First-principles data

CuMg2AlS4 (space group I-4, tetragonal) was studied in PET-OMAD-S (machine-learned potential), where its incompressibility equals 69 GPa.
Mg3Ir2Ag (space group P4/mmm, tetragonal) was studied in DFT (PBEsol), where its incompressibility equals 118 GPa.
Within DFT (PBEsol), Mg2Zn2S3Te (space group P3m1, trigonal) is found to have an incompressibility of 57 GPa.
MgCdRh2N2 (space group P4/mmm) was studied in hybrid DFT (HSE06), where its incompressibility equals 143 GPa.
Within DFT (r2SCAN), Ni2PtTe6 (space group R-3, rhombohedral) is found to have an incompressibility of 45 GPa.
Within PET-OMAD-S (machine-learned potential), BeZn4Te5 (space group R3m, rhombohedral) is found to have an incompressibility of 50 GPa.
Within rVV10+SOC, CsRbLi4P2 (space group Pmm2, orthorhombic) is found to have an incompressibility of 22 GPa.
NaAgTiF6 (space group P312, trigonal) was studied in hybrid DFT (HSE06), where its incompressibility equals 26 GPa.
Lu2S (space group P63mc) was studied in SevenNet-l3i5 (machine-learned potential), where its incompressibility equals 68 GPa.
TiAs2O6H2 (space group P-3) was studied in rVV10, where its incompressibility equals 38 GPa.
Ba3GaO4F (space group I4/mcm, tetragonal) was studied in DFT (PBEsol), where its incompressibility equals 84 GPa.
Within PET-OMAD-S (machine-learned potential), Ru4AlGa3 (space group Im-3m, cubic) is found to have an incompressibility of 207 GPa.
HfTa3Ga2N2 (space group P3m1, trigonal) was studied in SevenNet-0 (machine-learned potential) (remark: doubtful: it relaxed to a cell whose proportions differ from the given one's by over 8%), where its incompressibility equals 190 GPa.
BeHg3S4 (space group P-43m) was studied in PET-MAD-S 1.6 (machine-learned potential), where its incompressibility equals 64 GPa.
Within DFT (PBEsol), TaCu2 (space group Fmmm) (remark: doubtful: it relaxed to a cell whose proportions differ from the given one's by over 8%) is found to have an incompressibility of 184 GPa.
Within SevenNet-0 (machine-learned potential), W2NbB2 (space group P4/mbm, tetragonal) is found to have an incompressibility of 293 GPa.
Within MACE-MPA-0+D3(BJ) (machine-learned potential), MgCd2Zn3S6 (space group Cm, monoclinic) is found to have an incompressibility of 67 GPa.
Within PET-MAD-S 1.6 (machine-learned potential), Al8PAs3Sb4 (space group R3m) is found to have an incompressibility of 59 GPa.
Within DFT (PBEsol), CdGa4Sb4S (space group R3m, rhombohedral) is found to have an incompressibility of 52 GPa.
Within hybrid DFT (HSE06), LaAgGa2 (space group R-3m, rhombohedral) is found to have an incompressibility of 69 GPa.
Within hybrid DFT (HSE06), Zr2NbMo5 (space group C2/m, monoclinic) is found to have an incompressibility of 205 GPa.
Within hybrid DFT (HSE06), Y2Ag3 (space group I4/mmm, tetragonal) is found to have an incompressibility of 71 GPa.
V4PdSi5 (space group P4/mmm, tetragonal) was studied in PET-MAD-S 1.6 (machine-learned potential) (remark: doubtful: the cell is unstable against strain in DFT), where its incompressibility equals 162 GPa.
TaNbV4 (space group F-43m, cubic) was studied in PET-OMat-S (machine-learned potential), where its incompressibility equals 176 GPa.
Within PBEsol+D3(BJ), Ba3SSe2 (space group Immm, orthorhombic) is found to have an incompressibility of 47 GPa.
Within PET-OMAD-S (machine-learned potential), Li2HfZn2In (space group I4/mmm, tetragonal) is found to have an incompressibility of 54 GPa.
Zr4CN2O (space group P2/m, monoclinic) was studied in DFT (PBEsol), where its incompressibility equals 243 GPa.
Ni7Zn (space group Fm-3m, cubic) was studied in DFT (PBEsol), where its incompressibility equals 218 GPa.
Li9NTe3 (space group Pm-3m, cubic) was studied in DFT (PBEsol), where its incompressibility equals 37 GPa.
Ti2Pt (space group I4/mmm) was studied in rev-vdW-DF2, where its incompressibility equals 169 GPa.
TiV2Rh9 (space group P-3m1, trigonal) was studied in DFT (PBEsol), where its incompressibility equals 279 GPa.
Within DFT (r2SCAN), SrCa3Hg8 (space group Cm, monoclinic) (remark: doubtful) is found to have an incompressibility of 44 GPa.